DFT results

| crystal | space group | system | method | electron work function [eV] |
|---|---|---|---|---|
| Fe2 Hf1 Si2 (110) | Pbcm | - | r2SCAN | 4.65 |
| Li2SrIn2Ge2 | R-3m | (10-17) surface | r2SCAN | 3.95 |